Q: What does LDA give for a 2D sheet of ordered MoSe0.5S1.5 (remark: doubtful)?
A: The ionization potential is 5.8 eV.

Q: What does SCAN give for a 2D sheet of GeSb2Te4 (GST-124)?
A: The ionization potential is 5.0 eV.

Q: What does PBE give for a sheet of MoTe2?
A: The ionization potential is 4.9 eV.

Task: estimate the HSE06@PBE result for a sheet of SnSeS (remark: doubtful).
Answer: ionization potential 6.9 eV

Q: What does LDA give for a 2D sheet of GaS (gallium monosulfide)?
A: The ionization potential is 6.4 eV.

Q: What does r2SCAN+SOC give for a 2D sheet of Sn2PNCl2 (remark: doubtful)?
A: The ionization potential is 6.0 eV.

Q: What does optB88-vdW give for a sheet of W2Se3S (remark: doubtful)?
A: The ionization potential is 5.2 eV.

Q: What does PBEsol give for a 2D sheet of WS2 (tungsten(IV) sulfide) (+2% in-plane uniaxial strain perpendicular to the shortest lattice vector, other dimensions fixed)?
A: The ionization potential is 5.8 eV.

Task: estimate the r2SCAN result for a sheet of SnSiS2Se2 (+1.5% biaxial strain in its plane) (remark: doubtful).
Answer: ionization potential 6.5 eV

Task: estimate the optB86b-vdW result for a 2D sheet of CrBr3 (chromic bromide) (in-plane ε_xx = ε_yy = +1.5%).
Answer: ionization potential 6.4 eV

Task: estimate the PBEsol result for a 2D sheet of FeScCl6 (in-plane ε_xx = ε_yy = +2%).
Answer: ionization potential 7.3 eV

Task: estimate the revPBE result for a 2D sheet of ordered PbS0.5Se0.5.
Answer: ionization potential 4.5 eV

Task: estimate the LDA result for a 2D sheet of GeSb2Se4 (uniaxial strain ε_yy = -1%, y in-plane and ⊥ shortest lattice vector) (remark: doubtful).
Answer: ionization potential 4.9 eV

Q: What does LDA give for a 2D sheet of GeSSe (in-plane ε_xx = ε_yy = +1.5%) (remark: doubtful)?
A: The ionization potential is 6.2 eV.

Q: What does HSE06@PBE give for a 2D sheet of InBiSe3?
A: The ionization potential is 6.0 eV.

Q: What does LDA give for a 2D sheet of MoCrO6 (in-plane ε_xx = ε_yy = +1%) (remark: doubtful)?
A: The ionization potential is 8.9 eV.

Q: What does PBE give for a sheet of LiAlCl4 (on the lattice of LiGaCl4)?
A: The ionization potential is 7.8 eV.

Task: estimate the HSEsol result for a 2D sheet of ordered Ge0.5Sn0.5SSe (uniaxial Δa/a_0 = +2.4%, with a the shortest lattice vector).
Answer: ionization potential 6.7 eV

Q: What does HSE06 give for a 2D sheet of GeBiSbTe4 (remark: doubtful)?
A: The ionization potential is 4.9 eV.

Task: estimate the PBE0@PBE result for a 2D sheet of ZnPbTe2 (in-plane ε_xx = ε_yy = +0.5%).
Answer: ionization potential 6.1 eV

Q: What does PBEsol give for a sheet of ScAsSe2Te (on the lattice of ScSbSe2Te) (remark: doubtful)?
A: The ionization potential is 5.0 eV.

Q: What does PBEsol give for a 2D sheet of InSe (indium(II) selenide)?
A: The ionization potential is 6.0 eV.

Task: estimate the PBE0@PBE result for a sheet of ZnGeCl6 (on the lattice of ZnGeBr6).
Answer: ionization potential 9.4 eV

Task: estimate the PBE result for a 2D sheet of ReVS4.
Answer: ionization potential 5.6 eV

Q: What does PBE give for a 2D sheet of BiCl3 (bismuth(III) chloride)?
A: The ionization potential is 7.8 eV.

Task: estimate the PBE0@PBE result for a 2D sheet of BiSbSeTe2.
Answer: ionization potential 5.8 eV

Q: What does PBE give for a 2D sheet of Bi2Se2Te?
A: The ionization potential is 6.0 eV.

Q: What does PBEsol give for a sheet of Al2SeS (-1.5% biaxial strain in its plane) (remark: doubtful)?
A: The ionization potential is 6.1 eV.

Q: What does HSE06 give for a 2D sheet of ZnI2 (zinc(II) iodide)?
A: The ionization potential is 6.8 eV.

Q: What does PBEsol give for a 2D sheet of ordered GaTe0.25Se0.25S0.5 (in-plane ε_xx = ε_yy = +2%) (remark: doubtful)?
A: The ionization potential is 5.9 eV.

Task: estimate the SCAN result for a 2D sheet of Bi2MnTe4.
Answer: ionization potential 5.0 eV

Task: estimate the PBEsol result for a sheet of InSbTe3 (+0.75% biaxial strain in its plane) (remark: doubtful).
Answer: ionization potential 4.9 eV